Computed values

Within r²SCAN, the (001) surface of BaSi [Cmcm] (ending in BaSi over BaSi) is found to have a surface energy σ of 0.51 J/m2. Within r²SCAN, the (010) surface plane of monoclinic SrZrSi2O7 [P2_1/c] (SrZr termination above O) is found to have a surface energy σ of 1.38 J/m2. Within r²SCAN, the (101) surface plane of orthorhombic Zr2TiN [Immm] (Zr termination above TiN) is found to have a surface energy σ of 2.33 J/m2. The (10-11) surface plane of rhombohedral Fe3Ni [R-3m] (a half-occupied layer of FeNi termination above 2 Fe) was studied in r²SCAN, where its surface energy σ equals 2.66 J/m2. The (11-20) surface of Sr3NiRhO6 [R-3c] (ending in 2 Sr over 2 O) was studied in r²SCAN, where its surface energy σ equals 1.05 J/m2. The (101) surface plane of monoclinic NaFe(SO4)F·2H2O [P2_1/m] (2 H termination above 2 H, 2 O, O and NaS) was studied in r2SCAN+U, where its surface energy σ equals 0.24 J/m2. The (001) surface plane of orthorhombic Sc2Mo3Ge4 [Pnma] (2 Sc termination above Mo2Ge) was studied in r²SCAN, where its surface energy σ equals 1.93 J/m2. The (10-10) surface plane of hexagonal Hf6NiSb2 [P-62m] (Hf termination above Sb) was studied in r²SCAN, where its surface energy σ equals 1.74 J/m2. Within r2SCAN+rVV10, the (001) surface plane of orthorhombic MgCl2·H2O [Pnma] (H termination above O) is found to have a surface energy σ of 0.23 J/m2. The (10-1) surface of LaSn3S6 [P21/m] (ending in 2 S over Sn) was studied in r2SCAN+rVV10, where its surface energy σ equals 0.31 J/m2. The (001) surface of SrMgGe [Pnma] (ending in Sr over Ge) was studied in r²SCAN, where its surface energy σ equals 0.77 J/m2. The (0001) surface plane of rhombohedral iridium trifluoride (IrF3) [R-3c] (a half-occupied layer of Ir termination above 3 F) was studied in r²SCAN, where its surface energy σ equals 1.32 J/m2. Within r²SCAN, the (100) surface of Er2ReB6 [Pbam] (ending in B over half a plane of B and Er) is found to have a surface energy σ of 2.84 J/m2. Within r2SCAN+rVV10, the (20-1) surface plane of monoclinic Ba2Sb2O2Se3 [C2/m] (Se termination above Sb) is found to have a surface energy σ of 0.41 J/m2. Within r2SCAN+rVV10, the (10-11) surface plane of rhombohedral CsEuS2 [R-3m] (a half-occupied layer of Cs termination above S) is found to have a surface energy σ of 0.57 J/m2. The (103) surface of MgNi2O3 [Immm] (ending in MgNi2O3 over MgNi2O3) was studied in r2SCAN+U, where its surface energy σ equals 1.12 J/m2. Within r²SCAN, the (110) surface plane of tetragonal Ta5Ni4P4 [I4/m] (Ni termination above Ta) is found to have a surface energy σ of 2.16 J/m2. Within r²SCAN, the (10-12) surface plane of hexagonal LuCuSi [P6_3/mmc] (CuSi termination above 2 Lu) is found to have a surface energy σ of 1.42 J/m2. The (111) surface plane of antifluorite lithium oxide (Li termination above O) was studied in r²SCAN, where its surface energy σ equals 0.66 J/m2. Within r²SCAN, the (010) surface of PbZrO3 [Amm2] (ending in O over PbZrO) is found to have a surface energy σ of 1.08 J/m2. The (10-14) surface plane of rhombohedral gadolinium aluminate (GdAlO3) [R-3c] (O termination above GdAlO) was studied in r²SCAN, where its surface energy σ equals 1.55 J/m2. The (100) surface of Fe5Al6 [Immm] (ending in Fe5Al6 over Fe5Al6) was studied in r²SCAN, where its surface energy σ equals 1.69 J/m2. The (101) surface plane of tetragonal SRO (SrRuO3) [I4/mcm] (a half-occupied layer of SrO termination above O) was studied in r²SCAN, where its surface energy σ equals 1.57 J/m2. The (20-1) surface plane of monoclinic Er2Fe2Si2C [C2/m] (ErSi termination above Fe) was studied in r²SCAN, where its surface energy σ equals 1.41 J/m2. The (0001) surface plane of rhombohedral platinum diselenide (PtSe2) [R-3m] (Se termination above Pt) was studied in r2SCAN+rVV10, where its surface energy σ equals 0.17 J/m2. Within r²SCAN, the (114) surface plane of tetragonal RuZn3 [I4/mmm] (RuZn3 termination above RuZn3) is found to have a surface energy σ of 1.42 J/m2. The (11-1) surface plane of monoclinic NaMnGe2O6 [C2/c] (NaO termination above Ge) was studied in r2SCAN+U, where its surface energy σ equals 0.82 J/m2. Within r²SCAN, the (100) surface plane of orthorhombic Sc3IrC4 [Immm] (Sc3IrC4 termination above Sc3IrC4) is found to have a surface energy σ of 2.26 J/m2. The (0001) surface plane of trigonal Ba2InRuO6 [P-3m1] (a half-occupied layer of In termination above 3 O) was studied in r²SCAN, where its surface energy σ equals 1.20 J/m2. The (10-11) surface plane of hexagonal SrPd3Al2 [P6/mmm] (a half-occupied layer of Pd termination above Al) was studied in r²SCAN, where its surface energy σ equals 1.41 J/m2. Within r²SCAN, the (110) surface plane of tetragonal CaAg4 [I4/m] (Ag termination above Ag and Ca) is found to have a surface energy σ of 0.98 J/m2. Within r²SCAN, the (10-10) surface plane of 6H-zinc sulphide (ZnS termination above ZnS) is found to have a surface energy σ of 0.91 J/m2.